First-principles data

compound; space group; case; theory; remark; result
HfTa3Si2(110); Fmm2; 6.6 Å thick; r2SCAN; -; DOS within ~0.2 eV of EF 0.831 states/eV per atom
AgGaS2(100); Pmn21; 7.8 Å thick; v2-sregTM; -; ionization potential (IP) 5.8 eV
Cu3NiTe4; P-43m; P substituting for Te, 1 in 16; PBEsol; -; DOS within ~0.4 eV of EF 0.667 states/eV per atom
TiMnRh2; P4/mmm; point defect Mn_{Rh}[0], supercell size: 32 atoms; r²SCAN+rVV10; -; "DOS within ~0.4 eV of EF 0.355 states/eV per atom; spin polarization near the Fermi level -9.17 %; total spin magnetic moment of the cell 42.33 μB; largest on-site spin moment 4.136 μB"
RhPt3; P4/mmm; Pd substituting for Pt (site 1 of 2), under +2.4% of biaxial strain in the (001) plane, 1 in 24; r²SCAN-L; doubtful: it includes the strain energy of another functional's geometry; ΔE_sub 0.0 eV
ScCoPdAl(110); F-43m; 8.7 Å thick; r2SCAN; doubtful: it includes the strain energy of another functional's geometry; surface formation energy 1.7 J/m^2
AuSnAs; P3m1; -; SevenNet-0 (machine-learned potential); without LO-TO splitting; highest phonon wavenumber at q = 0 (without LO–TO splitting) 107 cm-1
Pt4Au(100); I4/m; 9.4 Å thick; optPBE-vdW; -; DOS within ~0.2 eV of EF 1.659 states/eV per atom
LiLaC2O6; C2/c; point defect Li_{La}[0], pure-element reservoirs, 40-atom supercell; MACE-MPA-0 (machine-learned potential); -; defect formation energy 7.2 eV
NbO2I; -; point defect Br_{I} in a sheet, doped with 25% bromine; MGGAC; doubtful; E_vac − E_CBM 5.1 eV
SnSe; -; point defect Ga_{Sn} in a sheet, substituted fraction x = 1/18; HSE06; -; largest on-site spin moment 0.204 μB
Pt3Cu4Pb; P-1; -; HSE06; -; DOS within ~0.4 eV of EF 0.232 states/eV per atom
Ni3Cu2Al5; Cmmm; -; PBEsol; -; lowest Γ-point phonon frequency excluding acoustic modes (imaginary reported as negative) 43.80 cm-1
Sc4Ga2CN; P-3m1; point defect V_{N}[0], supercell size: 32 atoms; HSE06; -; DOS within ~0.4 eV of EF 0.306 states/eV per atom
Li2PdI6; -; point defect Mg_{Li} in a sheet, substituted fraction x = 1/8; TM; -; "total spin magnetic moment of the cell 1 μB; largest on-site spin moment 0.121 μB"
Ag4TeO4S; P213; -; r²SCAN+D3(BJ)-ATM; -; "calculated largest eigenvalue gap in the neighborhood of the Fermi level 1.340 eV; calculated gap between the highest occupied and lowest unoccupied levels 1.340 eV"
Hf6MnZn5(001); Immm; 20.5 Å thick; SevenNet-l3i5 (machine-learned potential); -; surface formation energy 1.1 J/m^2
Ba2FeBiO6; I4/mmm; -; PBEsol; not the ground state; "DOS within ~0.4 eV of EF 0.242 states/eV per atom; spin polarization near the Fermi level -77.07 %; largest on-site spin moment 2.411 μB"
ZrTa3Ga2(110); Fmm2; 6.7 Å thick; BEEF-vdW; -; DOS within ~0.2 eV of EF 0.952 states/eV per atom
Cd2GeTe4; I-42m; -; HSE06; -; "density ρ 5.365 g/cm^3; mean nearest-neighbour distance 2.665 Å; average distance from Cd to its 4 nearest neighbors 2.847 Å"
LaMnAl3; R-3m; point defect Co_{Mn}, substituted fraction x = 1/7; r²SCAN+rVV10; -; ΔE_sub -0.7 eV
CuMoO4-III; P-1; -; LDA; "not the ground state; doubtful: the run may have ended in a false, metastable or unconverged electronic or spin state"; "calculated largest eigenvalue gap in the neighborhood of the Fermi level 1.289 eV; calculated gap between the highest occupied and lowest unoccupied levels 0.000 eV"
Hf4AuSnN2; P-6m2; -; r²SCAN+SOC; -; DOS within ~0.2 eV of EF 0.339 states/eV per atom
hexagonal Sb2Te; -; point defect In_{Sb} (site 2 of 3), substituted fraction x = 1/24; N12; doubtful: it includes the strain energy of another functional's geometry; ΔE_sub -0.2 eV
Ru3PtGeSi3(110); P4mm; 4.2 Å thick; HSE06; doubtful: it includes the strain energy of another functional's geometry; surface formation energy 1.3 J/m^2
PdAuSnSb; P3m1; (11-20) surface, 8.4 Å film; HSE06; -; work function Φ 4.7 eV
WPt4; I4/m; -; PBEsol; -; atomic volume 15 A^3/atom
Fe3AlGe; -; (10-11) film, slab thickness of about 8 Å, indexed in the ordered cell, Al atoms nearest the surface replaced with In; HSE06; -; net magnetization 1.6 μB/atom
ordered SnS0.5Se1.5; P2/m; sheet, 1L nanosheet; vdW-DF-C09; doubtful; ionization potential (IP) 6.3 eV
SrLa2SnO6; P21/c; -; PBEsol; -; "shear modulus (VRH average) 45.86 GPa; Young's modulus (Voigt–Reuss–Hill average) 118.8 GPa; Poisson's ratio (Voigt–Reuss–Hill average) 0.296; polycrystalline longitudinal sound velocity 5.032 km s⁻¹; transverse wave speed cT in a polycrystalline solid 2.711 km s⁻¹"
Cs2LiCrI6; P-3m1; point defect O_{i}[0], supercell size: 30 atoms; PBEsol; -; "total spin magnetic moment of the cell 11 μB; largest on-site spin moment 3.077 μB"
Ca8Sb5Te; I-4; point defect Sn_{Sb} (site 1 of 2), substituted fraction x = 1/10; r2SCAN; -; "a-axis length 9.497 Å; c-axis lattice parameter 9.472 Å; mean distance between the dopant and its 8 nearest neighbours 3.342 Å; volumetric strain based on volume per atom 0.387 %"